Crystal, Symmetry, System, Method, Remark, Result, observed
Sb2Se2Te, R3m, "Re incorporated on the Sb sublattice (Re_Sb) (next to 6 Se), sublattice concentration 1/14", r2SCAN+rVV10, -, net spin magnetic moment per cell 2 Bohr magnetons; maximum spin magnetic moment on a single atom 1.280 Bohr magnetons, -
VPd2Au2(110), I4/mmm, 5.9 Å slab, HSE06, -, WF 4.75 eV, -
La2ZnN2, I4/mmm, "O incorporated on the N sublattice (O_N), sublattice concentration 1/10", SOGGA, "doubtful: the cells may differ in a second way, such as a distortion that only some of them made, so their differences needn't come from the stated change", DOS near EF (about ±0.4 eV) 0.297 states/eV per atom, -
tugtupite (Na4BeAlSi4O12Cl), -, -, r²SCAN, -, unit cell dimension a 8.622 angstrom; c lattice constant 8.870 angstrom, "a = 8.64, c = 8.873 Å (tugtupite)"
Zn2GeSiAs4, I-42m, "Al incorporated on the Si sublattice (Al_Si), sublattice concentration 1/4", PET-OMAD-S (machine-learned potential), -, substitution energy E_sub -0.41 eV, -
SnGe8C, Cm, "Al incorporated on the Ge sublattice (Al_Ge) (site 4 of 8), sublattice concentration 1/24", GFN1-xTB (tight binding), -, DOS near EF (about ±0.4 eV) 0.203 states/eV per atom, -
CuBSe2, Pna21, "Cl incorporated on the Se sublattice (Cl_Se) (site 1 of 2), sublattice concentration 1/16", r²SCAN, -, calculated width of the largest electronic gap close to EF 0.741 eV; calculated electronic gap between occupied and empty levels 0.186 eV, -
ZrInSeS, R3m, "Nb incorporated on the Zr sublattice (Nb_Zr), sublattice concentration 1/7", GGA-PBEsol, -, substitution energy E_sub 1.48 eV, -
Sc3Zr3MnSb2, P-62m, "Re incorporated on the Mn sublattice (Re_Mn), x_Re = 25%", r²SCAN, -, unit cell dimension a 7.714 angstrom; c lattice constant 3.949 angstrom; mean distance between the dopant and its 6 nearest neighbours 2.666 angstrom; relative variation of the volume per atom 0.162 %, -
MgAg5Ga6(010), C2/m, 13.2 Å slab, PET-OMAD-S (machine-learned potential), -, surface formation energy 0.82 J/m2, -
TiNbGe, P4/nmm, -, PET-OMat-S (machine-learned potential), -, V/N 16.6 Å3/atom, -
Ga2Al4P5Se, Cm, short dopant–dopant distance, GGA-PBEsol, -, defect pairing energy (negative when pairing is favourable) 0.149 eV, -
TaMo3C4, Pm-3m, -, HSE06, doubtful: it includes the strain energy of another functional's geometry, ΔHf -0.04 eV per atom, -
Ca3Ga4Al2, C2/m, "neutral Al-on-Ca antisite defect (Al_Ca) (12-fold site), supercell size: 27 atoms", HSE06, -, DOS near EF (about ±0.4 eV) 0.320 states/eV per atom, -
SrSiAs2O8, C2/m, -, SevenNet-l3i5+D3(BJ) (machine-learned potential), -, lowest q = 0 optical phonon frequency ν_opt (minus sign if imaginary) 42.76 cm-1, -
Ba2Se3(010), Cmc21, 4.4 Å slab, GGA-PBEsol, -, average nearest-neighbor distance ⟨dNN⟩ 2.800 angstrom; separation of the film's two opposite outermost atomic planes 2.441 angstrom; minimum atomic pair distance r_min 2.401 angstrom, -
Nb8ReN9, R3m, dopants on mutually distant sites, r²SCAN, -, unit cell dimension a 8.867 angstrom; c lattice constant 16.77 angstrom; minimum distance between the two rhenium atoms 5.120 angstrom, -
CdSn3Zn2O6, Pm, "neutral interstitial Cd (Cd_i), supercell size: 24 atoms", HSE06+D3, -, calculated width of the largest electronic gap close to EF 0.733 eV; calculated electronic gap between occupied and empty levels 0.733 eV, -
BiAsSe(110), Pnma, 8.7 Å slab, HSE06, doubtful: it includes the strain energy of another functional's geometry, surface formation energy 0.21 J/m2, -
Ni2AgSn4, R-3m, "Cu substituting for Ni, 1 in 8", r²SCAN, -, substitution energy E_sub 0.67 eV, -
Zn2HgIn3P3S3, Cm, -, r²SCAN, -, ΔHf -0.52 eV per atom, -
Fr2KYBr6(110), Fm-3m, 8.2 Å slab, r²SCAN, -, ionization potential (IP) 6.46 eV, -
InGa3P3Sb, P3m1, -, HSE06, -, calculated minimum vertical band gap 0.284 eV, -
NiBi4, P4/nbm, -, GGA-PBEsol, -, V/N 26.4 Å3/atom, -
HfNiGe2(100), Pmn21, 5.8 Å slab, MACE-MPA-0 (machine-learned potential), -, surface formation energy 1.29 J/m2, -
AlB5N6(100), C2, 4.0 Å slab, r²SCAN, -, ionization potential (IP) 6.69 eV, -
NiV2O6 (nickel(II) metavanadate), Amm2, "(010) face, 10.7 Å slab", r2SCAN+rVV10, -, maximum spin magnetic moment on a single atom 1.635 Bohr magnetons, -
Ta2WMo2, Fmm2, -, r²SCAN, -, unit cell dimension a 3.202 angstrom; length of lattice vector b 4.599 angstrom; c lattice constant 22.42 angstrom; mass density 14.84 g cm⁻³; average nearest-neighbor distance ⟨dNN⟩ 2.733 angstrom; minimum atomic pair distance r_min 2.690 angstrom, -
ordered Sn0.5Ge0.5, P-4m2, "neutral Cu interstitial defect (Cu_i), supercell size: 32 atoms", EV93, -, DOS near EF (about ±0.4 eV) 0.128 states/eV per atom, -
Ba2Au4GaGe3, P-4m2, "neutral H interstitial, 30-atom cell", GGA-PBEsol, "doubtful: the average over energy may be far from the value at the Fermi level itself, and can even change the other way", DOS near EF (about ±0.4 eV) 0.440 states/eV per atom, -
TaSn(001), P213, 8.1 Å slab, rMS-RPBEl, doubtful: it includes the strain energy of another functional's geometry, surface formation energy 1.42 J/m2, -
TiAl5, Cmmm, "neutral H interstitial defect (H_i), 36-atom supercell, Al-rich conditions", r²SCAN, -, E_f 0.50 eV, -